DFT results

compound	system	functional	remark	binding energy E<sub>b</sub> of the nitrogen 1s level with respect to the vacuum level of the surface without adsorbates (calibrated to one measured line) [eV]
a-SiO<sub>2</sub> with OH coverage of 4.1 nm⁻²	N atom (in C11H24N3Zr; bonded to 2 C and Zr; N-C 1.44 to 1.45 Å, N-Zr 2.04 Å) of reacted ZrCp(NMe2)3 (turned into C11H24N3Zr (with H from the slab, on O)), at a coverage of 0.69/nm²	PBEsol ΔSCF on r2SCAN+rVV10 geometries	its lab check passed, but had no case like this; one small patch, and a learned potential made the glass; the surface is metastable, as it has a lower form; other products may be lower	403.16